Calculated properties

Task: estimate the r2SCAN result for ZrGa2Al3 (C2/c).
Answer: interband ε2 (3 eV) 28 and interband ε2 (5 eV) 9.4

Task: estimate the r2SCAN result for TmAgSi (P-62m).
Answer: interband ε2 (0.5 eV) 23, interband ε2 (0.75 eV) 15, interband ε2 (1 eV) 18, interband ε2 (1.25 eV) 25, interband ε2 (1.5 eV) 23 and interband ε2 (2 eV) 18

Task: estimate the r2SCAN result for Fe2IrPt (I4/mmm).
Answer: interband ε2 (3 eV) 23 and interband ε2 (5 eV) 7.2

Q: What does r2SCAN give for InHf5S8 (C2/m)?
A: The interband ε2 (3 eV) is 5.6 and the interband ε2 (5 eV) is 6.1.

Q: What does r2SCAN give for Ca2La3Rh2 (C2/m)?
A: The interband ε2 (0.5 eV) is 68, the interband ε2 (0.75 eV) is 38, the interband ε2 (1 eV) is 36, the interband ε2 (1.25 eV) is 31, the interband ε2 (1.5 eV) is 23 and the interband ε2 (2 eV) is 14.

Task: estimate the r2SCAN result for Ca2LaAu6 (P6/mmm).
Answer: interband ε2 (3 eV) 6.2 and interband ε2 (5 eV) 5.2

Q: What does r²SCAN+rVV10 give for PbSn2Se3 (P-3m1)?
A: The interband ε2 (3 eV) is 24 and the interband ε2 (5 eV) is 4.2.

Task: estimate the r2SCAN result for MnHfN2 (I4_1/amd).
Answer: interband ε2 (0.5 eV) 4.6, interband ε2 (0.75 eV) 5.8, interband ε2 (1 eV) 1.6, interband ε2 (1.25 eV) 2.1, interband ε2 (1.5 eV) 2.5 and interband ε2 (2 eV) 3.0

Task: estimate the r2SCAN result for HfMoAl (Pnma).
Answer: interband ε2 (3 eV) 16 and interband ε2 (5 eV) 9.8

Q: What does r2SCAN give for YWMnSi2 (I-4m2)?
A: The interband ε2 (0.5 eV) is 27, the interband ε2 (0.75 eV) is 33, the interband ε2 (1 eV) is 27, the interband ε2 (1.25 eV) is 25, the interband ε2 (1.5 eV) is 22 and the interband ε2 (2 eV) is 20.

Q: What does r2SCAN give for ordered Zn2Ga0.5Al0.5 (F-43m)?
A: The interband ε2 (0.5 eV) is 311, the interband ε2 (0.75 eV) is 150, the interband ε2 (1 eV) is 104, the interband ε2 (1.25 eV) is 49, the interband ε2 (1.5 eV) is 33 and the interband ε2 (2 eV) is 14.

Task: estimate the r2SCAN result for WPt5Zn4 (P4/mmm).
Answer: interband ε2 (3 eV) 11 and interband ε2 (5 eV) 7.7

Q: What does r2SCAN give for Pd2PtSb (F-43m)?
A: The interband ε2 (0.5 eV) is 61, the interband ε2 (0.75 eV) is 17, the interband ε2 (1 eV) is 7.3, the interband ε2 (1.25 eV) is 8.0, the interband ε2 (1.5 eV) is 12 and the interband ε2 (2 eV) is 8.2.

Q: What does r2SCAN give for YCu4Al8Si (I4/mmm)?
A: The interband ε2 (3 eV) is 27 and the interband ε2 (5 eV) is 5.8.

Q: What does r2SCAN give for La2PtCuSn4 (Amm2)?
A: The interband ε2 (0.5 eV) is 51, the interband ε2 (0.75 eV) is 40, the interband ε2 (1 eV) is 37, the interband ε2 (1.25 eV) is 33, the interband ε2 (1.5 eV) is 26 and the interband ε2 (2 eV) is 19.

Task: estimate the r2SCAN result for Hf2AlSi (P2_1/m).
Answer: interband ε2 (3 eV) 14 and interband ε2 (5 eV) 11

Task: estimate the r2SCAN result for SrNiSi (Pnma).
Answer: interband ε2 (0.5 eV) 43, interband ε2 (0.75 eV) 54, interband ε2 (1 eV) 30, interband ε2 (1.25 eV) 20, interband ε2 (1.5 eV) 13 and interband ε2 (2 eV) 11

Task: estimate the r2SCAN result for SrMgIr (Pnma).
Answer: interband ε2 (0.5 eV) 49, interband ε2 (0.75 eV) 23, interband ε2 (1 eV) 23, interband ε2 (1.25 eV) 24, interband ε2 (1.5 eV) 20 and interband ε2 (2 eV) 16

Task: estimate the r2SCAN result for Ca2ScAu4Ga3 (P-4m2).
Answer: interband ε2 (3 eV) 6.9 and interband ε2 (5 eV) 6.1

Task: estimate the r2SCAN result for Ba2PdPtIn4 (Amm2).
Answer: interband ε2 (0.5 eV) 59, interband ε2 (0.75 eV) 41, interband ε2 (1 eV) 30, interband ε2 (1.25 eV) 26, interband ε2 (1.5 eV) 19 and interband ε2 (2 eV) 14

Q: What does r²SCAN+rVV10 give for La3Pd3Bi4 (I-43d)?
A: The interband ε2 (0.5 eV) is 74, the interband ε2 (0.75 eV) is 37, the interband ε2 (1 eV) is 16, the interband ε2 (1.25 eV) is 14, the interband ε2 (1.5 eV) is 9.2 and the interband ε2 (2 eV) is 14.

Task: estimate the r2SCAN result for Zr2ZnGa9 (P4/mmm).
Answer: interband ε2 (3 eV) 17 and interband ε2 (5 eV) 7.2

Task: estimate the r²SCAN+rVV10 result for Ba2RuAuN (P4/mmm).
Answer: interband ε2 (0.5 eV) 0.50, interband ε2 (0.75 eV) 9.0, interband ε2 (1 eV) 21, interband ε2 (1.25 eV) 19, interband ε2 (1.5 eV) 16 and interband ε2 (2 eV) 9.7

Q: What does r2SCAN give for Ti4FeIr (P4/mmm)?
A: The interband ε2 (3 eV) is 21 and the interband ε2 (5 eV) is 11.